DFT results

formula  space group  method  result  expt.
KBaInTe2  R3m  r²SCAN  density 4.25 g/cm³; energy above competing phases 131 meV/atom; cohesive energy 3.20 eV/atom  -
β-Ge3N4  P6_3/m  r²SCAN  density 5.27 g/cm³; energy above competing phases -155 meV/atom; cohesive energy 4.56 eV/atom  Ge3N4 (hexagonal): density 5.25 g/cm³ (powder, 298 K)
VSiO3  R-3  r2SCAN+U  density 4.61 g/cm³  -
SnSiTe2  Cm  r2SCAN+rVV10  density 5.87 g/cm³; energy above competing phases 193 meV/atom; cohesive energy 3.32 eV/atom  -
Ca2Th4P5  R-3m  r²SCAN  density 6.38 g/cm³; energy above competing phases 23 meV/atom; cohesive energy 5.63 eV/atom; states at Fermi level 0.48 per eV per atom  -
Hg4Zn3Se2S5  C2  r²SCAN  density 6.55 g/cm³; energy above competing phases 42 meV/atom; cohesive energy 2.39 eV/atom  -
PtSe4  P21/c  r2SCAN+rVV10  density 7.46 g/cm³; energy above competing phases 64 meV/atom; cohesive energy 3.59 eV/atom; states at Fermi level 0.21 per eV per atom  -
ZrTa2S6  P-31m  r2SCAN+rVV10  density 5.82 g/cm³; energy above competing phases 44 meV/atom; cohesive energy 5.93 eV/atom; states at Fermi level 0.42 per eV per atom  -
Hf3Ni3Sb4  I-43d  r²SCAN  density 10.76 g/cm³; energy above competing phases 47 meV/atom; cohesive energy 4.93 eV/atom  -
Cs2Au3  R-3m  r2SCAN+rVV10  density 8.63 g/cm³; energy above competing phases 89 meV/atom; cohesive energy 2.80 eV/atom; states at Fermi level 0.39 per eV per atom  -
SrLaAuTe3  Pnma  r²SCAN  density 6.77 g/cm³; energy above competing phases 24 meV/atom; cohesive energy 4.13 eV/atom  -
CuAl5S8 thiospinel  -  r²SCAN  density 3.06 g/cm³; energy above competing phases -11 meV/atom; cohesive energy 4.43 eV/atom  Cu0.5Al2.5S4 (alloy, spinel, Fd-3m): density 3.06 g/cm³ (X-ray density)
La2ZnSiO6  P-1  GGA-PBEsol  density 5.56 g/cm³; energy above competing phases 59 meV/atom  -
Ti2Os4ZnSi  R-3m  r²SCAN  density 14.28 g/cm³; energy above competing phases 113 meV/atom; cohesive energy 6.41 eV/atom; states at Fermi level 0.46 per eV per atom  -
Zn8Se7S  F-43m  HSE  density 5.06 g/cm³; energy above competing phases 5 meV/atom  -
HfSnO4  P2_1/c  r²SCAN  density 8.29 g/cm³; energy above competing phases 29 meV/atom; cohesive energy 6.30 eV/atom  -
Y5Ir2Pb  I4/mcm  r²SCAN  density 8.33 g/cm³; cohesive energy 5.49 eV/atom; states at Fermi level 0.99 per eV per atom  -
GeTe  P63mc  r2SCAN+D4  density 5.61 g/cm³; states at Fermi level 0.066 per eV per atom  GeTe (R3m): density 6.19 g/cm³ (298 K)
LaY(BF4)6  R-3  r²SCAN  density 2.65 g/cm³; energy above competing phases 29 meV/atom; cohesive energy 5.45 eV/atom  -
Hf3H8  R-3m  r²SCAN  density 10.82 g/cm³; energy above competing phases 25 meV/atom; cohesive energy 3.87 eV/atom; states at Fermi level 0.23 per eV per atom  -
Sm5Bi6  P4/nmm  r2SCAN+rVV10  density 9.39 g/cm³; energy above competing phases 39 meV/atom; states at Fermi level 0.32 per eV per atom  -
ZnSe  P4_2/mnm  r2SCAN+rVV10  density 5.08 g/cm³; energy above competing phases 61 meV/atom; cohesive energy 2.96 eV/atom  ZnSe (F-43m): density 5.26 g/cm³ (theoretical density); ZnSe (zincblende, F-43m): cohesive energy 2.7 eV per atom
La6YS8  Fm-3m  r2SCAN+rVV10  density 4.93 g/cm³; energy above competing phases 34 meV/atom; cohesive energy 6.08 eV/atom; states at Fermi level 0.40 per eV per atom  -
Sr2Ti2O5  P42/mmc  r²SCAN  density 4.87 g/cm³; energy above competing phases 36 meV/atom; cohesive energy 6.22 eV/atom; states at Fermi level 0.27 per eV per atom  -